At the DFT (r2SCAN) level, Pd4AgBi (space group C2/m) shows a nearest neighbours (Pd–Pd) of 2.81 Å, a nearest neighbours (Pd–Ag) of 2.83 Å and a nearest neighbours (Pd–Bi) of 2.87 Å.

At the r²SCAN+U level, RbCaPuCl6 (space group P-31c) shows a nearest neighbours (Ca–Cl) of 2.74 Å, a nearest neighbours (Pu–Cl) of 2.74 Å and a nearest neighbours (Rb–Cl) of 3.32 Å.

According to r²SCAN+rVV10, C11H14ClNO3S (space group P-1) has a nearest neighbours (H–N) of 1.02 Å, a nearest neighbours (C–H) of 1.08 Å, a nearest neighbours (C–O) of 1.21 Å, a nearest neighbours (C–C) of 1.39 Å, a nearest neighbours (O–S) of 1.43 Å and a nearest neighbours (C–Cl) of 1.73 Å.

At the r²SCAN+rVV10 level, FrSmZnSe3 (space group Cmcm) shows a nearest neighbours (Zn–Se) of 2.43 Å, a nearest neighbours (Sm–Se) of 2.90 Å and a nearest neighbours (Fr–Se) of 3.68 Å.

At the DFT (r2SCAN) level, HfCoSi3 (space group Cmmm) shows a nearest neighbours (Co–Si) of 2.13 Å and a nearest neighbours (Hf–Si) of 2.84 Å.

According to DFT (r2SCAN), Zr2Ni3Si4 (space group Cmce) has a nearest neighbours (Ni–Si) of 2.27 Å and a nearest neighbours (Zr–Si) of 2.78 Å.

According to r²SCAN+U, Li3Ni(PO4)2 (space group C2/m) has a nearest neighbours (P–O) of 1.51 Å, a nearest neighbours (Li–O) of 1.90 Å and a nearest neighbours (Ni–O) of 1.96 Å.

According to DFT (r2SCAN), Ca4CeNp3N8 (space group R-3m) has a nearest neighbours (Np–N) of 2.37 Å, a nearest neighbours (Ce–N) of 2.43 Å and a nearest neighbours (Ca–N) of 2.55 Å.

According to r²SCAN+U+rVV10, K3VCl7 (space group Cm) has a nearest neighbours (V–Cl) of 2.28 Å and a nearest neighbours (K–Cl) of 3.06 Å.

At the r²SCAN+rVV10 level, Cu3ScTe4 (space group P-43m) shows a nearest neighbours (Cu–Te) of 2.62 Å and a nearest neighbours (Sc–Te) of 2.75 Å.

At the r²SCAN+U+rVV10 level, FrTi2Cl7 (space group P21/m) shows a nearest neighbours (Ti–Cl) of 2.27 Å and a nearest neighbours (Fr–Cl) of 3.59 Å.

At the DFT (r2SCAN) level, Zr6FeAl2H10 (space group P-62c) shows a nearest neighbours (Fe–H) of 1.69 Å, a nearest neighbours (Zr–H) of 2.04 Å and a nearest neighbours (Al–Al) of 2.79 Å.

At the DFT (r2SCAN) level, CrCo3Ir12 (space group P4/mmm) shows a nearest neighbours (Co–Ir) of 2.64 Å, a nearest neighbours (Cr–Ir) of 2.68 Å and a nearest neighbours (Ir–Ir) of 2.68 Å.

According to r²SCAN+rVV10, Fr2CuSb (space group Cmcm) has a nearest neighbours (Cu–Sb) of 2.49 Å and a nearest neighbours (Fr–Cu) of 3.64 Å.

According to DFT (r2SCAN), Cu3Zn2Ga8 (space group P2/m) has a nearest neighbours (Cu–Ga) of 2.50 Å and a nearest neighbours (Zn–Ga) of 2.52 Å.

At the r²SCAN+rVV10 level, C12H18Cl4N2OZn (space group P-1) shows a nearest neighbours (H–O) of 0.98 Å, a nearest neighbours (N–H) of 1.03 Å, a nearest neighbours (H–C) of 1.08 Å, a nearest neighbours (C–C) of 1.38 Å, a nearest neighbours (H–Cl) of 2.16 Å and a nearest neighbours (Zn–Cl) of 2.24 Å.

According to r²SCAN+U, NaPbMoF6 (space group P-31c) has a nearest neighbours (Mo–F) of 2.07 Å, a nearest neighbours (Na–F) of 2.27 Å and a nearest neighbours (Pb–F) of 2.47 Å.

At the r²SCAN+rVV10 level, RbCd4As3 (space group R-3m) shows a nearest neighbours (Cd–As) of 2.65 Å and a nearest neighbours (Rb–As) of 3.50 Å.

According to DFT (r2SCAN), Cu5AlSi (space group Cmcm) has a nearest neighbours (Cu–Al) of 2.35 Å and a nearest neighbours (Cu–Si) of 2.36 Å.

According to DFT (r2SCAN), Ag2BiO3 (space group Pnna) has a nearest neighbours (Ag–O) of 2.12 Å and a nearest neighbours (Bi–O) of 2.19 Å.

At the DFT (r2SCAN) level, Ti2Fe2Rh2InGa (space group P-4m2) shows a nearest neighbours (Rh–Ga) of 2.60 Å, a nearest neighbours (Ti–Rh) of 2.60 Å, a nearest neighbours (Ti–Fe) of 2.62 Å and a nearest neighbours (Fe–In) of 2.70 Å.

At the DFT (r2SCAN) level, Mg2Pd3Sn (space group P-3m1) shows a nearest neighbours (Mg–Pd) of 2.73 Å and a nearest neighbours (Pd–Sn) of 2.76 Å.

At the DFT (r2SCAN) level, KV3O6(SeO3)2 (space group P63) shows a nearest neighbours (V–O) of 1.65 Å, a nearest neighbours (Se–O) of 1.71 Å and a nearest neighbours (K–O) of 2.82 Å.

According to r²SCAN+rVV10, C11H14O3S2 (space group P21) has a nearest neighbours (C–H) of 1.08 Å, a nearest neighbours (C–O) of 1.21 Å, a nearest neighbours (C–C) of 1.39 Å, a nearest neighbours (O–S) of 1.45 Å and a nearest neighbours (C–S) of 1.76 Å.